Compound & Symmetry & Case & Method & Remark & Result \\
\hline
Mo3Si & Pm-3n & Li migration by the interstitial mechanism & r2SCAN & - & Bader charge on Li at the saddle point 0.75 e; transition-state lithium magnetic moment 0 μB; transition-state relaxation volume 12.3 Å3; minimum Li-Si distance at the transition state 1.99 Å; minimum Li-Mo distance at the transition state 1.99 Å \\
Li on W's site in amorphous WSi2 & - & mean over sites & r2SCAN & a learned potential made the glass & electrons lost by Li according to Bader charge analysis 0.84 e; V$_{Bader}$(Li) 2.9 Å3; magnetic moment on Li 0 μB; nearest-neighbour distance from Li 2.42 Å \\
Li_Ni in a-Ni$_{55}$W$_{45}$ & - & averaged over sites & r2SCAN & a learned potential made the glass & electrons lost by Li according to Bader charge analysis 0.81 e; V$_{Bader}$(Li) 2.7 Å3; magnetic moment on Li 0 μB; nearest-neighbour distance from Li 2.30 Å \\
single interstitial Li atom in a-Ta$_{39}$Al$_{14}$N$_{47}$ & - & relaxed from the largest voids, site-averaged & r2SCAN & a learned potential made the glass & QTAIM charge of Li at the saddle point of the hop with the smallest migration barrier 0.85 e; Bader volume of Li at the saddle point of the lowest-barrier hop 2.7 Å3; magnetic moment of Li at the saddle point of the jump with the lowest migration barrier 0 μB; d$_{min}$(Li–X), X = any atom, at the lowest-energy-barrier saddle point 1.86 Å \\
IrSi & Pnma & interstitial lithium atom (Li$_\text{i}$) & r2SCAN & - & QTAIM atomic charge q(Li) 0.80 e; magnetic moment on the Li atom 0 μB; defect relaxation volume 7.2 Å3; d$_{min}$(Li-Si) 2.18 Å; d$_{min}$(Li-Ir) 2.42 Å \\
wurtzite GaN & P63mc & Al on Ga's site next to Li on Ga's site, charge -2, atom: Li with 4 N at 2.03 to 2.05 Å, part of the defect & r2SCAN & - & ground-state q$_{Bader}$(Li) 0.84 e \\